Calculated properties

* SiH₂OC(CH₃)(CHC(CH₃)(O))(ads) → SiHOC(CH₃)(CHC(CH₃)(O))(ads) + H(ads) on CoSi₂(111) (Si-terminated): harmonic transition-state theory on r²SCAN+rVV10//rev-vdW-DF2 (remark: the same calculation in rev-vdW-DF2 missed its lab check on barriers; no saddle, as the path falls straight to the products) log₁₀ of the forward rate constant kf (s⁻¹) at 200 °C 11.0, log₁₀ of the forward rate constant kf (s⁻¹) at 300 °C 11.4, log₁₀ of the forward rate constant kf (s⁻¹) at 400 °C 11.7, log10 of the reverse rate coefficient in s⁻¹ per surface site at 300 °C, for unit coverages of the reacting species 7.6
* reaction RhCp(CO)2* + O* → Rh(CO)2* + cyclo[CH(O)CHCHCHCH]* on Rh(111) precovered with 5.1 O per nm², 1.57 nm² cell: harmonic transition-state theory on r²SCAN+rVV10//rev-vdW-DF2 (remark: the same calculation in rev-vdW-DF2 missed its lab check on clean surfaces' barriers; the barrier may be too low, as DFT didn't follow the whole path; DFT didn't follow the whole path; the slab's lower magnetic state isn't used; may be too fast, as any rise to the separated fragments isn't counted) lg(kf/s⁻¹) at 200 °C, site-normalised, unit coverages -12.5, lg(kf/s⁻¹) at 300 °C, site-normalised, unit coverages -7.9, lg(kf/s⁻¹) at 400 °C, site-normalised, unit coverages -4.8
* reaction MoH2(Cp)* → MoH2* + (Cp)* on Mo(110): harmonic transition-state theory on RPBE//rev-vdW-DF2 log₁₀ of the forward rate constant kf (s⁻¹) at 200 °C 3.3, log₁₀ of the forward rate constant kf (s⁻¹) at 300 °C 4.9, log₁₀ of the forward rate constant kf (s⁻¹) at 400 °C 6.1, log10 of the reverse rate coefficient in s⁻¹ per surface site at 300 °C, for unit coverages of the reacting species 9.5
* conversion of adsorbed CH₂C and adsorbed oxygen into adsorbed CHC and adsorbed OH on Cu(111): harmonic transition-state theory on rev-vdW-DF2 (remark: this method missed its lab check on barriers) lg(kf/s⁻¹) at 200 °C, site-normalised, unit coverages 6.2, lg(kf/s⁻¹) at 300 °C, site-normalised, unit coverages 7.4, lg(kf/s⁻¹) at 400 °C, site-normalised, unit coverages 8.2, log10 of the reverse rate coefficient in s⁻¹ per surface site at 300 °C, for unit coverages of the reacting species 5.2